First-principles data

InVS2Se2 (space group P3m1), using the BiVS2Se2 cell parameters by PBE+D3(BJ) -> average nearest-neighbor distance 2.539 Å, average distance from the In site to its 6 nearest neighbors 2.677 Å
Ba$_2$LaNbS$_6$ (space group C2/m), (001) plane strained biaxially by +1.6%, remaining dimensions unchanged by PBE -> average nearest-neighbor distance 2.666 Å, shortest bond length from S to its first coordination sphere 2.476 Å, longest S–neighbour distance in the first coordination sphere 2.481 Å